LuScO3 in #160 | SevenNet-l3i5+D3(BJ) (machine-learned potential) (remark: without LO-TO splitting) | ω_max(Γ) 602 cm^-1
Sr4Al5Si in #38 | PBEsol (remark: without LO-TO splitting) | ω_max(Γ) 370 cm^-1
Sc5AgS8 in F-43m | SevenNet-l3i5 (machine-learned potential) (remark: without LO-TO splitting) | ω_max(Γ) 356 cm^-1
Rh2Cd3 in #164 | MACE-MPA-0 (machine-learned potential) (remark: without LO-TO splitting) | ω_max(Γ) 187 cm^-1
Sc3Te2S2 in #12 | MACE-MPA-0 (machine-learned potential) (remark: without LO-TO splitting) | ω_max(Γ) 265 cm^-1
Hg7O3Cl2 in #57, -1% (001) biaxial strain | r2SCAN (remark: without LO-TO splitting) | ω_max(Γ) 569 cm^-1
Cr3Sn in #223 | LDA (remark: without LO-TO splitting) | ω_max(Γ) 307 cm^-1
Co3GaC in #221 | HSE06 (remark: without LO-TO splitting) | ω_max(Γ) 617 cm^-1
NiIr3Ga4 in #229 | PET-OMat-S (machine-learned potential) (remark: without LO-TO splitting) | ω_max(Γ) 227 cm^-1
MnPtSe4 in C2/m | BEEF-vdW (remark: doubtful: it relaxed to a cell whose proportions differ from the given one's by over 8%; without LO-TO splitting) | ω_max(Γ) 253 cm^-1
MgSnAs2 in #8 | PET-MAD-S 1.6 (machine-learned potential) (remark: without LO-TO splitting) | ω_max(Γ) 322 cm^-1
LiNbRhTl in #216 | MACE-MPA-0 (machine-learned potential) (remark: without LO-TO splitting) | ω_max(Γ) 389 cm^-1
Ca2Pd2Zn in Immm | HSE06 (remark: without LO-TO splitting) | ω_max(Γ) 202 cm^-1
FeInF6 in #166 | SevenNet-l3i5 (machine-learned potential) (remark: not the ground state; without LO-TO splitting) | ω_max(Γ) 587 cm^-1
Ge6H16O4P2 in #2 | SevenNet-l3i5+D3(BJ) (machine-learned potential) (remark: without LO-TO splitting) | ω_max(Γ) 2815 cm^-1
SiN2O7 in #176 | MACE-MPA-0 (machine-learned potential) (remark: without LO-TO splitting) | ω_max(Γ) 933 cm^-1
Mg3Hg5S8 in #160 | MACE-MPA-0 (machine-learned potential) (remark: without LO-TO splitting) | ω_max(Γ) 334 cm^-1
AuBiS in #1 | PET-OMat-S (machine-learned potential) (remark: without LO-TO splitting) | ω_max(Γ) 351 cm^-1
CdGePSb in #24 | PET-OMat-S (machine-learned potential) (remark: without LO-TO splitting) | ω_max(Γ) 311 cm^-1
Ti2Nb2Cu3 in #156 | PET-MAD-S 1.6 (machine-learned potential) (remark: without LO-TO splitting) | ω_max(Γ) 335 cm^-1
Pb3Te4 in #12 | PBEsol (remark: without LO-TO splitting) | ω_max(Γ) 146 cm^-1
1T-PtSe2, +0.75% (0001) biaxial strain | rev-vdW-DF2 (remark: without LO-TO splitting) | ω_max(Γ) 211 cm^-1
PbSi3CGe3 in #156 | GFN1-xTB (tight binding) (remark: without LO-TO splitting) | ω_max(Γ) 737 cm^-1
LaAgIn5 in #123 | PBEsol (remark: without LO-TO splitting) | ω_max(Γ) 158 cm^-1